formula; case; method; remark; result
Ru(0001)-(2×2) with 0.25 ML of O in hcp sites; "C atom (bonded to 3 H and C; 2.4 Å above the adsorbate-free surface's top heavy atom) of intact adsorbed Si(OEt)4, coverage 0.99 per nm²"; RPBE ΔSCF on r2SCAN+rVV10 geometries; "not checked against measurements; the hole is probably overscreened in this small cell"; core-level C 1s binding-energy shift (relative to C bonded to 3 H and C in gaseous Si(OEt)4, after adding the adsorbate-free surface's work function) -0.47 eV
H-terminated Si(100)-(2×1) (one H per dimer atom); "C atom (in C10H14IrO4; bonded to H and 2 C; one of 2 alike) of the adsorbed product of the step Si-H* + Ir(acac)3 → Si-Ir(acac)2* + Hacac, coverage 0.85 per nm²"; HSE06 ΔSCF on r2SCAN+rVV10 geometries; "not checked against measurements; the product may have lower forms"; core-level C 1s binding-energy shift (relative to C bonded to H and 2 C in gaseous Ir(acac)3) -0.13 eV
clean Mo(110); "C atom (in C2H5N; bonded to 3 H and N) of the adsorbed product of the step NMe2* → MeN=CH2* + H* (earlier: NMe2 is adsorbed alone), coverage 0.89 per nm²"; PBEsol ΔSCF on r2SCAN+rVV10 geometries; "not checked against measurements; the product may have lower forms"; core-level C 1s binding-energy shift (relative to C bonded to 3 H and N in gaseous HNMe2, after adding the adsorbate-free surface's work function) -1.30 eV
surface-hydroxylated m-HfO₂(-111) (2.3 OH_t and 2.3 OH_br per nm²); "C atom (in C9H21HfO3; bonded to H, O and 2 C; one of 3 alike) of the adsorbed product of the step O-H* + Hf(OiPr)4 → O-Hf(OiPr)3* + iPrOH, coverage 0.76 per nm²"; r2SCAN ΔSCF on r2SCAN+rVV10 geometries; "not checked against measurements; the product may have lower forms"; "core-level C 1s binding-energy shift (relative to C bonded to H, O and 2 C in gaseous Hf(OiPr)4) 0.07 eV; initial-state part of the C 1s shift (relative to C bonded to H, O and 2 C in gaseous Hf(OiPr)4) 0.87 eV; final-state (screening) part of the C 1s shift (relative to C bonded to H, O and 2 C in gaseous Hf(OiPr)4) -0.80 eV"
a-Si₃N₄ with 4.3 NH₂/nm² and 4.3 NH/nm²; "C atom (in C5HF6O2, which has no bond to the surface; bonded to O and 2 C; one of 2 alike) of reacted hexafluoroacetylacetone (enol) (split into C5HF6O2 (with no bond to the surface) and H (on N)), coverage 0.86 per nm²"; PBEsol ΔSCF on r2SCAN+rVV10 geometries; "not checked against measurements; one small patch, and a learned potential made the glass; the surface is metastable, as it has a lower form; other products may be lower; less sure, as electrons probably drifted into a level that the hole pulls down"; core-level C 1s binding-energy shift (relative to C bonded to O and 2 C in gaseous Hhfac, 1.23, 1.43 and 1.54 Å from its heavy neighbours) -3.27 eV
α-cristobalite SiO2(101) with 4.9 Si-CH3 per nm²; "C atom (in C4F6; bonded to 2 F and C) of reacted hexafluorobutadiene (turned into C5H3F6 (with CH3 from the slab, on Si)), coverage 0.61 per nm²"; r2SCAN ΔSCF on r2SCAN+rVV10 geometries; "not checked against measurements; other products may be lower"; "core-level C 1s binding-energy shift (relative to C bonded to 2 F and C in gaseous C4F6) -1.51 eV; initial-state part of the C 1s shift (relative to C bonded to 2 F and C in gaseous C4F6) -0.71 eV; final-state (screening) part of the C 1s shift (relative to C bonded to 2 F and C in gaseous C4F6) -0.80 eV"
bare RuAl(110); "C atom (in C6H15NSi; bonded to 3 H and C; one of 4 alike) of reacted SiH3(NiPr2) (split into C6H15NSi (on Al and Ru) and 2 × H (on Ru)), coverage 1.00 per nm²"; r2SCAN ΔSCF on r2SCAN+rVV10 geometries; "not checked against measurements; other products may be lower; the hole is probably overscreened in this small cell; a charge-transfer final state, so the main line may lie higher"; "core-level C 1s binding-energy shift (relative to C bonded to 3 H and C in gaseous SiH3(NiPr2), after adding the adsorbate-free surface's work function) -0.45 eV; final-state (screening) part of the C 1s shift (relative to C bonded to 3 H and C in gaseous SiH3(NiPr2), after adding the adsorbate-free surface's work function) -1.53 eV"
bare Ir(111); "C atom (bonded to 3 H and Si; one of 3 alike) of intact adsorbed SiMe3(NMe2), coverage 0.98 per nm²"; PBEsol ΔSCF on r2SCAN+rVV10 geometries; not checked against measurements; core-level C 1s binding-energy shift (relative to C bonded to 3 H and Si in gaseous SiMe3(NMe2), after adding the adsorbate-free surface's work function) -0.39 eV
clean NiSi(010) slab (Miller indices referred to the Pnma cell with b shortest); "C atom (in C4F5; bonded to 2 C, and to Ni of the surface) of reacted hexafluorobutadiene (split into C4F5 (on Ni and Si) and F (on Si)), coverage 0.89 per nm²"; PBEsol ΔSCF on r2SCAN+rVV10 geometries; "not checked against measurements; the thin slab distorts; the surface is metastable, as it has a lower form; other products may be lower"; core-level C 1s binding-energy shift (relative to C bonded to 2 C and F in gaseous C4F6, after adding the adsorbate-free surface's work function) -6.02 eV
bare alpha-Al₂O₃ (0001); "C atom (in C4H12NSi; bonded to 3 H and Si; C-Si 1.84 Å) of the adsorbed product of the step SiMe2(NMe2)2 → SiMe2(NMe2)* + NMe2*, coverage 0.73 per nm²"; r2SCAN ΔSCF on r2SCAN+rVV10 geometries; "not checked against measurements; the product may have lower forms"; "core-level C 1s binding-energy shift (relative to C bonded to 3 H and Si in gaseous SiMe2(NMe2)2) -1.01 eV; initial-state part of the C 1s shift (relative to C bonded to 3 H and Si in gaseous SiMe2(NMe2)2) -0.07 eV; final-state (screening) part of the C 1s shift (relative to C bonded to 3 H and Si in gaseous SiMe2(NMe2)2) -0.94 eV"
Si0.5Ge0.5(100)-(2×1), with one H on each dimer atom; "C atom (in C4H9O; bonded to 2 H and 2 C; one of 2 alike) of reacted butanal (turned into C4H9O (with H from the slab, on Si)), coverage 0.82 per nm²"; HSE06 ΔSCF on r2SCAN+rVV10 geometries; "not checked against measurements; one random arrangement of the alloy; other products may be lower"; core-level C 1s binding-energy shift (relative to C bonded to 2 H and 2 C in gaseous butanal, 1.52 and 1.52 Å from its heavy neighbours) -1.69 eV
bare, unpassivated amorphous InGaZnO₄; "C atom (in CH3; bonded to 3 H, and to O of the surface) of reacted AlMe2Cl (split into CH3AlCl (on O) and CH3 (on O)), coverage 0.86 per nm²"; PBEsol ΔSCF on r2SCAN+rVV10 geometries; "not checked against measurements; one small patch, and a learned potential made the glass; other products may be lower"; core-level C 1s binding-energy shift (relative to C bonded to 3 H and Al in gaseous AlMe2Cl) 2.40 eV
clean W(110); "C atom (in C2H5Al; bonded to 3 H and C) of reacted AlEt3 (split into C2H5Al (on W) and 2 × C2H5 (on W)), coverage 0.88 per nm²"; RPBE ΔSCF on r2SCAN+rVV10 geometries; "not checked against measurements; other products may be lower; the hole is probably overscreened in this small cell; a charge-transfer final state, so the main line may lie higher"; core-level C 1s binding-energy shift (relative to C bonded to 3 H and C in gaseous AlEt3, after adding the adsorbate-free surface's work function) -0.47 eV